Computed values

Crystal; System; Method; Remark; Result
Li-doped W at 700 K; -; r²SCAN; -; "ΔG_seg (bulk → GB) -0.750 eV; solute segregation energy at the strongest trapping site -1.139 eV; volume increase per atom of solute in solid solution -2.946 Å³"
vertical ZnPS3/ZrSSe heterostructure of monolayers; -; r2SCAN+rVV10; -; "binding energy per unit area 13.76 meV/Å²; interlayer distance 3.498 Å; interlayer dipole step -0.089 eV"
Zr_Ti at the C54-TiSi2(111)/Si(001) interface; 2D concentration of 1.12×10¹⁴ atoms per cm²; HSE06; "an idealized interface; the same calculation in r2SCAN failed its lab check"; "ΔE_seg from C54-TiSi2 -0.78 eV; ΔΦ_Bn (doped − undoped) -0.02 eV"
Ag(001)/calcite-type MgCO3(10−14) interface; -; r2SCAN+rVV10 with HSE06 band edges; -; E_c − E_F at the interface 2.35 eV
cubic FeCo(110) on a cubic Fe3Al(110) substrate; -; r2SCAN+rVV10; -; "work per unit area to separate the interface into two free surfaces 5.47 J/m²; d_min (film–substrate) 2.43 Å; work function of FeCo minus that of Fe3Al 0.16 eV"
hexagonal V2AlC(0001) on an orthorhombic PtGe(001) substrate; -; r2SCAN+rVV10; -; "work per unit area to separate the interface into two free surfaces 3.72 J/m²; d_min (film–substrate) 2.39 Å; work function of V2AlC minus that of PtGe 0.14 eV"
HfSiO4 with a largely disordered LaTl overlayer, interfacial oxygen 4.5 nm⁻²; -; r2SCAN with HSE06 band edges; "a learned potential made the glass; doubtful"; E_F − E_v at the interface 5.091 eV
orthorhombic Nb2B3(010)/monoclinic BiScO3(010); -; r2SCAN+rVV10 with HSE06 band edges; this method failed a lab check: a barrier's change between two metals on one substrate; "E_c − E_F at the interface 0.89 eV; E_F − E_v at the interface 2.69 eV"
SrTiO3/PbSnO3 heterojunction, (001) orientation, at the in-plane lattice constant of KTaO3; -; a dielectric-dependent hybrid with spin–orbit coupling; this method failed a lab check: barrier for electrons; conduction band offset of PbSnO3 with respect to SrTiO3 0.027 eV
orthorhombic NiSb2(101) on a cubic BaNbO3(100) substrate; -; r2SCAN+rVV10; -; "work per unit area to separate the interface into two free surfaces 1.31 J/m²; d_min (film–substrate) 3.47 Å; work function of NiSb2 minus that of BaNbO3 2.43 eV"
HfO2 with a largely disordered Pt3Lu overlayer, interfacial oxygen 2 nm⁻²; -; r2SCAN with HSE06 band edges; "a learned potential made the glass; doubtful"; E_F − E_v at the interface 3.226 eV
I4/m Hf5Te4(110) on P42/mnm TiO2(100); -; r2SCAN+rVV10; this method failed a lab check: work of separation; work per unit area to separate the interface into two free surfaces 1.23 J/m²
NiSb2 on top of AlGaN2(10-10); -; r²SCAN; -; interfacial energy per unit area (γ_int) 1.90 J/m²
tetragonal BaTe3(001)/cubic Co3O4(100) heterostructure; -; r2SCAN+rVV10 with HSE06 band edges; -; "valence band offset of BaTe3 with respect to Co3O4 0.67 eV; conduction band offset of BaTe3 with respect to Co3O4 -1.15 eV"
cubic CaO(100)/tetragonal OsAl2(001) heterostructure; -; r2SCAN+rVV10 with HSE06 band edges; -; "valence band offset of CaO with respect to OsAl2 -4.61 eV; conduction band offset of CaO with respect to OsAl2 -0.34 eV"
VB2 on top of AlAs(001); -; r2SCAN with HSE06 band edges; this method failed its lab check; "E_c − E_F at the interface 1.04 eV; E_F − E_v at the interface 0.95 eV"
In0.5625Al0.4375As0.375P0.625/CdS0.5Se0.5 heterojunction, (110) orientation, at the in-plane lattice constant of InP; -; HSE06 with spin–orbit coupling; -; "valence band offset of In0.5625Al0.4375As0.375P0.625 with respect to CdS0.5Se0.5 0.585 eV; computed band gap of In0.5625Al0.4375As0.375P0.625 1.631 eV; computed band gap of CdS0.5Se0.5 1.670 eV"
P42/mnm GeO2(110) on R-3m RbLaO2(0001); -; r2SCAN+rVV10 with HSE06 band edges; -; "valence band offset of GeO2 with respect to RbLaO2 -3.24 eV; conduction band offset of GeO2 with respect to RbLaO2 -4.23 eV"
Ge7Sn with a Zr0.9Ti0.1O2 overlayer; -; r2SCAN with hybrid band edges; "a learned potential made the glass; this method failed its lab check"; "conduction band offset of Zr0.9Ti0.1O2 with respect to Ge7Sn 2.50 eV; valence band offset of Ge7Sn with respect to Zr0.9Ti0.1O2 3.007 eV"
Mo2N on top of O-terminated diamond(001); -; r²SCAN; -; interfacial energy per unit area (γ_int) -1.65 J/m²
TiO2(100) (P4_2/mnm)/orthorhombic AgCu2PS4(010) heterostructure; -; r2SCAN+rVV10 with HSE06 band edges; -; "valence band offset of TiO2 with respect to AgCu2PS4 -2.27 eV; conduction band offset of TiO2 with respect to AgCu2PS4 -1.38 eV"
ZrO2 with a crystalline Zr3HfN4 overlayer; -; r²SCAN; a learned potential made the glass; "Φ_m of the separated electrode 2.323 eV; unrelaxed W_sep 2.600 J/m²"
CuAl2 on top of β-Ga2O3(100); -; r2SCAN with HSE06 band edges; this method failed its lab check; "E_c − E_F at the interface 0.09 eV; E_F − E_v at the interface 4.10 eV"
cubic LaS(100) on a tetragonal MgSiAs2(001) substrate; -; r2SCAN+rVV10; this method failed a lab check: work of separation; work per unit area to separate the interface into two free surfaces 1.31 J/m²